Calculated properties

Q: What does r2SCAN meta-GGA give for a gold interstitial (Au_{i}) in m-HfO2 (M_tot = 0 μ_B at q = +3, M_tot = 1 μ_B at q = +2) (remark: one charge is never the lowest (negative U); such energies were too low in their lab check)?
A: The photon energy of vertical emission on electron capture at charge +3, if radiative is 1.84 eV and the vertical electron photoionization energy of the defect in charge state +2 is 4.29 eV.